First-principles data

Calculations on BaPtZn$_2$Ga [I4mm, #107] with r2SCAN+SOC yield an E$_{form}$ of -0.52 eV atom⁻¹.

With HSE06, we obtain for CaLaRh$_2$ [P4/mmm, #123] (remark: doubtful: it includes the strain energy of another functional's geometry) an E$_{form}$ of -0.62 eV atom⁻¹.

With optB88-vdW, we obtain for ZrRuGa [Imma, #74] (remark: doubtful: it includes the strain energy of another functional's geometry) an E$_{form}$ of -0.49 eV atom⁻¹.

With BEEF-vdW, we obtain for ScTiW4 [F-43m] an E$_{form}$ of 0.08 eV atom⁻¹.

With RPA@r2SCAN, we obtain for BeCdO2 [Pmn21] an E$_{form}$ of -1.99 eV atom⁻¹.

With PBEsol, we obtain for La$_3$CoSn [Pm-3m, #221] an E$_{form}$ of -0.45 eV atom⁻¹.

With mBEEF, we obtain for Zr$_2$NiIn [P4/mmm, #123] an E$_{form}$ of -0.39 eV atom⁻¹.

Calculations on Li$_4$SrSb$_2$ [R-3m, #166] with PET-OMat-S (machine-learned potential) yield an E$_{form}$ of -0.78 eV atom⁻¹.

Calculations on Zr4N2TeSe [P-6m2] with WC (remark: doubtful: it includes the strain energy of another functional's geometry) yield an E$_{form}$ of -1.62 eV atom⁻¹.

Calculations on Tl$_2$SrPbBr$_6$ [R3, #146] with r2SCAN yield an E$_{form}$ of -1.53 eV atom⁻¹.

Calculations on Pd3PtPb4 [Pm] with LDA (remark: doubtful: it includes the strain energy of another functional's geometry) yield an E$_{form}$ of -0.24 eV atom⁻¹.

Calculations on Ta2WNb2C5 [P3m1] with PBEsol yield an E$_{form}$ of -0.23 eV atom⁻¹.

With r2SCAN, we obtain for CdZnSi$_2$P$_4$ [I-4, #82] an E$_{form}$ of -0.33 eV atom⁻¹.

Calculations on LaCoSi$_3$ [I4mm, #107] with PET-OMat-S (machine-learned potential) yield an E$_{form}$ of -0.68 eV atom⁻¹.

With MACE-MPA-0 (machine-learned potential), we obtain for MgZnS2 [Cm] an E$_{form}$ of -1.11 eV atom⁻¹.

Calculations on BiOF [P63mc] with r2SCAN+D3(BJ)-ATM yield an E$_{form}$ of -1.85 eV atom⁻¹.